DFT results

Q: What does r²SCAN give for an O atom (bonded to 3 In and 1 Ga at 1.88 to 2.32 Å) in InGaZnO<sub>4</sub> (amorphous, quench rate = 270 K/ps) (defect-free, quenched sample 8) (remark: such values missed their lab check; a learned potential made the glass; the sign means little, as η is near 1)?
A: The ¹⁷O quadrupolar coupling constant C_Q is -1.97 MHz and the η<sub>Q</sub> is 0.96.

Q: What does r²SCAN give for an O atom (bonded to 3 In; 3.98 Å from the defect) at interstitial H (charge -1; as a hydroxyl; nearest metals In at 2.7 Å, In at 2.8 Å, In at 2.9 Å, In at 3.0 Å and In at 3.1 Å) in In<sub>2</sub>O<sub>3</sub> (amorphous) (remark: such values missed their lab check; a learned potential made the glass; it may ionize in a larger cell; metals trap two of the electrons, and in HSE06 such forms are almost never as stable as charge +1)?
A: The ¹⁷O quadrupolar coupling constant C_Q is 5.45 MHz and the η<sub>Q</sub> is 0.29.

Task: estimate the r²SCAN result for an O atom (bonded to 4 In; 2.37 Å from the defect) at an O vacancy holding one H (charge +1; as H on metal; the missing O was bonded to 2 In and 1 Zn; nearest metals In at 1.8 Å, Zn at 1.9 Å, In at 2.1 Å, In at 3.3 Å and Zn at 3.4 Å) in amorphous multicomponent oxide with In, Ga and Zn cations in a mole ratio of 3:1:1 (remark: such values missed their lab check; a learned potential made the glass; includes a lasting rearrangement of the glass).
Answer: ¹⁷O quadrupolar coupling constant C_Q 1.80 MHz and η<sub>Q</sub> 0.11

Task: estimate the r²SCAN result for an O atom (bonded to 1 In, 1 Ga and 2 Zn; 3.60 Å from the defect) at interstitial H (charge +1; as a hydroxyl; nearest metals Zn at 2.5 Å, Zn at 2.5 Å, Zn at 2.6 Å, Zn at 2.7 Å and Ga at 3.2 Å) in amorphous multicomponent oxide with In, Ga and Zn cations in a mole ratio of 1:1:4 (remark: such values missed their lab check; a learned potential made the glass).
Answer: ¹⁷O quadrupolar coupling constant C_Q 3.48 MHz and η<sub>Q</sub> 0.31

Q: What does HSE06 on r2SCAN geometries give for an O atom (bonded to 1 In, 1 Ga and 1 Zn; 3.33 Å from the defect) at an O vacancy (charge +2; the missing O was bonded to 1 In, 1 Ga and 1 Zn; nearest metals Zn at 2.0 Å, Ga at 2.5 Å, In at 2.5 Å, Zn at 3.2 Å and Ga at 3.6 Å) in amorphous multicomponent oxide with In, Ga and Zn cations in a mole ratio of 4:2:3 (remark: such values missed their lab check; a learned potential made the glass)?
A: The ¹⁷O quadrupolar coupling constant C_Q is 3.48 MHz.

Task: estimate the HSE06 on r2SCAN geometries result for an O atom (bonded to 3 In and 1 Ga; 3.53 Å from the defect) at interstitial H (charge -1; as a hydroxyl; nearest metals In at 2.6 Å, In at 2.7 Å, Ga at 2.8 Å, In at 2.8 Å and In at 3.0 Å) in amorphous In-Ga oxide (In:Ga = 1:1) (remark: such values missed their lab check; a learned potential made the glass; the structure isn't a minimum in HSE06; metals trap two of the electrons, and in HSE06 such forms are almost never as stable as charge +1; includes a lasting rearrangement of the glass).
Answer: ¹⁷O quadrupolar coupling constant C_Q 2.47 MHz

Q: What does LAK on r2SCAN geometries give for an O atom (bonded to 2 Ga and 1 Zn; 3.23 Å from the defect) at interstitial H (charge -1; as H on metal; nearest metals Zn at 1.6 Å, Ga at 1.8 Å, Zn at 2.8 Å, Zn at 2.9 Å and Ga at 2.9 Å) in amorphous In-Ga-Zn oxide (In:Ga:Zn = 1:3:2) (remark: such values missed their lab check; a learned potential made the glass; usually not the lowest form at this charge)?
A: The ¹⁷O quadrupolar coupling constant C_Q is 4.60 MHz.